Formula & Space group & Case & Method & Result \\
\hline
SrBeAsH & P4/nmm & - & r²SCAN & unit-cell parameter a 3.908 angstrom; cell length c 8.943 angstrom \\
Mg15AgSi8 & Cm & - & r²SCAN & unit-cell parameter a 13.98 angstrom; unit-cell parameter b 8.294 angstrom; cell length c 10.61 angstrom \\
Ag2In3Sn2 & C2/m & - & r²SCAN & unit-cell parameter a 5.629 angstrom; unit-cell parameter b 3.249 angstrom; cell length c 18.43 angstrom; mass per unit volume 7.917 g/cc; average nearest-neighbour interatomic distance 3.063 angstrom; interaxial angle β in the conventional cell 96.94 degrees \\
ScHI2 & Cmcm & - & HSE06+D3 & unit-cell parameter a 3.790 angstrom; cell length c 15.52 angstrom; mass per unit volume 5.159 g/cc; average nearest-neighbour interatomic distance 2.576 angstrom; mean bond length at the Sc site for 3-fold coordination 2.188 angstrom \\
Ni2In3 & P-3m1 & Lu_In defect (11-fold site), site fraction 1/18 & GGA-PBEsol & unit-cell parameter a 4.358 angstrom; cell length c 5.318 angstrom; average distance from the dopant site to its 11 nearest neighbors 2.913 angstrom; relative change in volume per atom 0.981 % \\
MgCu2SiS4 & Pmn21 & Te_Mg defect, site fraction 1/4 & HSE & unit-cell parameter a 7.826 angstrom; unit-cell parameter b 6.380 angstrom; cell length c 6.234 angstrom; average distance from the dopant site to its 4 nearest neighbors 2.761 angstrom; relative change in volume per atom 2.536 % \\
CaPd3V4O12 & Im-3 & Ta substituting for V, 1 in 8 & r²SCAN & unit-cell parameter a 7.438 angstrom; average distance from the dopant site to its 6 nearest neighbors 1.980 angstrom; relative change in volume per atom 1.983 % \\
InAl3P2Sb2 & Cmm2 & - & r²SCAN & unit-cell parameter a 8.329 angstrom; unit-cell parameter b 8.392 angstrom; cell length c 5.935 angstrom \\
Cs3BP2 & C2/c & Se_P defect, site fraction 1/8 & r²SCAN & unit-cell parameter a 9.921 angstrom; unit-cell parameter b 9.829 angstrom; cell length c 9.921 angstrom; d_avg (doped site to nearest atom) 1.879 angstrom; relative change in volume per atom 1.585 % \\
Mn4Co5Ni & P4/mmm & - & GGA-PBEsol & unit-cell parameter a 2.803 angstrom; cell length c 13.93 angstrom; mass per unit volume 8.696 g/cc; average nearest-neighbour interatomic distance 2.414 angstrom; mean bond length at the Ni site for 8-fold coordination 2.430 angstrom \\
ScCu4ZnAl2 & P4/mmm & Cd_Al defect (8-fold site), site fraction 1/8 & r²SCAN & unit-cell parameter a 4.226 angstrom; cell length c 6.263 angstrom; average distance from the dopant site to its 8 nearest neighbors 2.643 angstrom; relative change in volume per atom 1.118 % \\
TiSi2-type RuAl2 & - & Hf_Al defect, site fraction 1/16 & r²SCAN & unit-cell parameter a 4.752 angstrom; unit-cell parameter b 8.026 angstrom; cell length c 8.908 angstrom; average distance from the dopant site to its 10 nearest neighbors 2.739 angstrom; relative change in volume per atom 3.003 % \\